Relaxed structures from a DFT study of the reaction Si3H8* → SiH3SiH2* + SiH3* on Ru/Si-terminated CsCl-type RuSi(110) precovered with 2.1 tmm per nm²

They can include metastable forms and reference structures, such as a clean host or a free molecule. Learned potentials proposed many of the starting structures, and made any amorphous part.

A slab (C8H12Ru32Si32), relaxed in rev-vdW-DF2 with the first 32 atoms held:
84
Lattice="10.1525 0 0 -3.3842 9.5719 0 0 0 25" pbc="T T F"
Ru 0.846 1.196 6
Si 3.384 1.196 6
Ru 5.922 1.196 6
Si 8.46 1.196 6
Si 0 3.59 6
Ru 2.538 3.59 6
Si 5.076 3.59 6
Ru 7.614 3.59 6
Ru -0.846 5.982 6
Si 1.692 5.982 6
Ru 4.23 5.982 6
Si 6.768 5.982 6
Si -1.692 8.375 6
Ru 0.846 8.375 6
Si 3.384 8.375 6
Ru 5.922 8.375 6
Si 0 0 8.072
Ru 2.538 0 8.072
Si 5.076 0 8.072
Ru 7.614 0 8.072
Ru -0.846 2.393 8.072
Si 1.692 2.393 8.072
Ru 4.23 2.393 8.072
Si 6.768 2.393 8.072
Si -1.692 4.786 8.072
Ru 0.846 4.786 8.072
Si 3.384 4.786 8.072
Ru 5.922 4.786 8.072
Ru -2.538 7.179 8.072
Si 0 7.179 8.072
Ru 2.538 7.179 8.072
Si 5.076 7.179 8.072
Ru 5.938 1.216 10.043
Ru 0.816 8.395 10.02
Ru 0.892 1.184 10.097
Ru 2.546 3.611 10.072
Ru 7.578 3.608 10.094
Ru -0.875 5.962 10.066
Ru 5.973 8.37 10.091
Si 3.408 1.171 10.192
Si 8.471 1.205 10.154
Si 0.004 3.595 10.17
Si 5.076 3.572 10.178
Si 1.645 6.008 10.192
Ru 4.291 5.986 10.16
Si 6.781 5.987 10.24
Si -1.654 8.36 10.241
Si 3.359 8.4 10.161
Ru 7.62 0.041 12.077
Ru -0.839 2.397 12.102
Ru 4.226 2.362 12.097
Ru 0.86 4.768 12.14
Si 3.37 4.763 12.143
Ru 2.439 7.262 12.078
Ru 2.532 0.017 12.223
Si 10.151 0.002 12.232
Si 1.657 2.38 12.25
Si 6.755 2.361 12.233
Ru 5.958 4.699 12.242
Si -1.625 4.784 12.183
Ru 7.608 7.131 12.238
Si 4.977 7.251 12.367
Si 5.131 0.026 12.69
Si 0.004 7.133 12.852
C 4.777 6.903 14.293
C 5.96 5.996 14.384
C 7.263 6.661 14.369
C 2.544 0.147 14.544
C 5.838 4.598 14.515
H 3.827 6.416 14.554
C 1.645 9.556 14.691
H 2.627 1.211 14.783
H 4.871 4.179 14.802
H -2.1 6.003 14.751
C 0.26 7.476 14.81
C 0.324 8.938 14.775
H -1.798 9.28 14.83
H 6.713 4.038 14.855
H 7.248 7.62 14.905
H 4.907 7.825 14.879
H 5.059 1.035 15.01
H 2.457 8.972 15.137
H 1.182 7 15.164
H -0.612 7.085 15.345
